First-principles data

Calculations on CH3NH* → CH3N* + H* on Al/Cu-terminated η2-CuAl(001) (axes b < c < a) with r²SCAN+rVV10//rev-vdW-DF2 (remark: the same calculation in rev-vdW-DF2 missed its lab check) yield an activation barrier from the adsorbed reactant of 1.61 eV.

With HSE06 on r²SCAN geometries, we obtain for an H atom (neighbours Ga at 1.58 Å (which has 3 O), Zn at 2.10 Å (2 O); nearest O at 2.77 and 2.77 Å) at an O vacancy holding two H (charge 0; as two H on metals; the missing O was bonded to 1 Ga and 3 Zn; nearest metals Zn at 1.6 Å, Ga at 2.0 Å, Zn at 2.2 Å, Zn at 2.3 Å and Ga at 3.3 Å) in amorphous Ga-Zn-O with Ga:Zn = 1:5 (remark: such values missed their lab check, which had only other elements; a learned potential made the glass) a quadrupole coupling C_Q of ²H of 0.068 MHz and a field-gradient asymmetry η of 0.25.

Calculations on the complex formed by a Ga-on-As antisite and a Ga-on-As antisite (Ga_As–Ga_As) in GaAs (charge +1, spin 1/2, about Cs symmetry, nucleus: Ga with 4 Ga at 2.56 to 2.91 Å, part of the defect and with the most spin) with hybrid DFT (HSE06) (remark: the ground state is unsure; the isotropic part lacks core polarization) yield a principal ⁶⁹Ga hyperfine value (smallest in size) of -21.4 MHz, a principal ⁶⁹Ga hyperfine value (middle in size) of -256 MHz and a principal ⁶⁹Ga hyperfine value (largest in size) of -274 MHz.

Calculations on the reaction Al(CH3CH(CH2)CH3)(CH2CHCH2)* → Al(CH3CH(CH2)CH3)* + CH2CHCH2* on Al-terminated Ni2Al3(10-11) with harmonic transition-state theory on rev-vdW-DF2 (remark: this method missed its lab check on barriers; the saddle has no imaginary mode on a rigid slab; the barrier may be too low, as DFT didn't follow the whole path) yield a log10 of the forward rate constant in s⁻¹ (200 °C) of 11.1, a log10 of the forward rate constant in s⁻¹ (300 °C) of 11.3, a log10 of the forward rate constant in s⁻¹ (400 °C) of 11.5 and a log10 of the backward rate constant in s⁻¹ (300 °C, per site at unit coverages) of 5.9.

Calculations on H2O* → OH* + H* on Rh(211) precovered with 1.7 hfac nm⁻² (1.78 nm² cell, hfac: hexafluoroacetylacetonate) with harmonic transition-state theory on r²SCAN+rVV10//rev-vdW-DF2 (remark: the same calculation in rev-vdW-DF2 missed its lab check on clean surfaces' barriers; the layer rearranges into a lower form than its reference; the layer has a lower arrangement that the search missed; counts from the reactant's rearranged layer; the search may have missed a lower arrangement of the layer; the slab's lower magnetic state isn't used) yield a log10 of the forward rate constant in s⁻¹ (200 °C) of 2.7, a log10 of the forward rate constant in s⁻¹ (300 °C) of 4.5 and a log10 of the forward rate constant in s⁻¹ (400 °C) of 5.8.

Calculations on the complex formed by Mg at the Zr position and Ta at the Zr position (Mg_Zr–Ta_Zr) in baddeleyite (ZrO2) (charge -2, spin 1/2, about C1 symmetry, nucleus: Ta with 7 O at 2.00 to 2.25 Å, part of the defect and with the most spin) with r²SCAN on HSE06 geometries (remark: transition-metal guests' couplings missed their lab check; the orbital term is left out, and may be large; the isotropic part lacks core polarization; in a test radical the isotropic part was over 25% off the all-electron value) yield an axial ¹⁸¹Ta hyperfine coupling b (A∥ = a + 2b) of -50.1 MHz.

Calculations on the complex formed by Al at the Sn position and Al at the Sn position (Al_Sn–Al_Sn) in rutile SnO2 (P4_2/mnm, No. 136) (charge 0, spin 1, about C1 symmetry, nucleus: Sn with 6 O at 2.02 to 2.26 Å, 4.86 Å from the atom with the most spin) with r²SCAN on HSE06 geometries yield a net spin on the atom (in its Voronoi cell) of -0.006 electrons.

Calculations on gaseous PtOCl2(CO)2 with ωB97M-V//ωB97X-D3(BJ) (remark: the singlet is spin-contaminated, so the true gap may be twice this; a species has a lower, rearranged form; strong spin-orbit coupling is left out) yield an energy of the singlet relative to the triplet of 7.7 kJ/mol.

Calculations on an O atom (bonded to 2 In and 1 Zn; to 3 In and 1 Zn without the defect; 3.95 Å from the defect) at an O vacancy with one H 2.0 Å away (charge -1; as H on metal; the missing O was bonded to 3 In and 1 Zn; the metals nearest to the vacant site are Zn at 1.5 Å, In at 2.0 Å, In at 2.3 Å, In at 2.8 Å and In at 3.0 Å) in amorphous In-Zn-O with In:Zn = 1:1 with DFT (r2SCAN) (remark: not checked against measurements; a learned potential made the glass; it may ionize in a larger cell; metals trap two of the electrons, and in HSE06 such forms are almost never as stable as charge +1; without the cell's charged background, about 0.2 eV higher per unit of positive charge; with the core hole its sign may differ) yield an initial-state O 1s binding-energy shift (relative to its element's mean in the defect-free film) of -0.26 eV and an initial-state O 1s binding-energy shift (relative to the same atom without the defect) of -0.46 eV.

Calculations on Sn_i in amorphous Si2N2O (defect charge +2, energetically preferred site of each cell, arithmetic mean over cells) with DFT (r2SCAN) (remark: a learned potential made the glass; the guest binds to a flaw of the glass in some cells) yield a Bader charge of Sn of 1.40 e and a net spin moment of 0.0 μB.

With transition-state theory on r²SCAN+rVV10, we obtain for a single adatom of W on Ru(0001) with one quarter of its top-layer sites taken by Zr (remark: not checked against measurements; the added element's arrangement is assumed) a rate per path of hopping in the easiest direction (25 °C) of 5.8e-30 s⁻¹, a rate per path of hopping in the easiest direction (100 °C) of 1.5e-21 s⁻¹, a rate per path of hopping in the easiest direction (250 °C) of 5.6e-12 s⁻¹ and a rate per path of hopping in the easiest direction (400 °C) of 1.1e-06 s⁻¹.

Calculations on the complex formed by Fe at the Ga position and a N self-interstitial (Fe_Ga–N_i) in GaN (charge 0, spin 2, about Cs symmetry, nucleus: Ga with 4 N at 1.86 to 1.92 Å, 3.49 Å from the atom with the most spin) with PBEsol on HSE06 geometries yield a quadrupole coupling eQVzz/h of ⁶⁹Ga of 24.2 MHz and a net spin on the atom (in its Voronoi cell) of 0.006 electrons.

With DD-PBE0 on HSE06 geometries, we obtain for F on O's site next to Zr on Hf's site in HfO2 (Pca21) (charge 0, spin 1/2, on the O site with 3 Hf at a mean 2.10 Å, about C1 symmetry, nucleus: Zr with 6 O at 2.10 to 2.38 Å and 1 F at 2.21 Å, part of the defect and with the most spin) (remark: the electron may be partly the host's own) a net spin on the atom (in its Voronoi cell) of 0.499 electrons.

With rev-vdW-DF2, we obtain for the band of the bend of NH bonded to C and two Co (mixed with the bend of CH bonded to two C; the highest in wavenumber of 3 such; one mode per cell) at the reacting site after the step aniline → NHPh* + H* (aniline dissociates at a bond to H) on bare Co(0001) (0.8 nm² cell) (remark: such values missed their lab check in r2SCAN+rVV10; the product may have lower forms) a harmonic wavenumber of 1125 cm-1.

Calculations on the complex formed by vanadium at the Si position and a F interstitial in 4H-SiC (4H polytype, charge -2, spin 1, on the hexagonal site of Si, about Cs symmetry, nucleus: Si with 4 C at 1.81 to 1.91 Å, 3.1 Å from the atom with the most spin, mean of 2 alike) with hybrid DFT (HSE06) (remark: the isotropic part lacks core polarization) yield a principal ²⁹Si hyperfine value (smallest in size) of -9.33 MHz, a principal ²⁹Si hyperfine value (middle in size) of -9.43 MHz and a principal ²⁹Si hyperfine value (largest in size) of -11.5 MHz.

With r²SCAN ΔSCF on r²SCAN+rVV10 geometries, we obtain for a surface Al atom (bonded to 7 Al, and to Cl of the adsorbate; 0.3 Å above the adsorbate-free surface's top heavy atom; one of 2 alike) beside intact adsorbed Si2Cl6 on bare Al(111) (coverage 0.91 per nm²) (remark: its lab check passed, but had no case like this; partly dissociated, with a bond stretched by over 18%; at best metastable, as a reacted form is lower) a core-level Al 2p3/2 binding energy (from the Fermi level, calibrated to one measured line) of 73.08 eV, a core-level Al 2p3/2 binding-energy shift (relative to the substrate's own line) of 0.43 eV, an initial-state part of the Al 2p3/2 shift (relative to the substrate's own line) of 0.42 eV and a final-state (screening) part of the Al 2p3/2 shift (relative to the substrate's own line) of 0.01 eV.